Calculated properties

wurtzite gallium nitride, N(i)-Sc(Ga), net charge +2, electron spin 1/2, roughly Cs local symmetry by DD-PBE0 on HSE06 geometries => spin population summed over all Ga atoms 0.08 electrons, spin population summed over all N atoms 0.89 electrons, spin population summed over all Sc atoms 0.02 electrons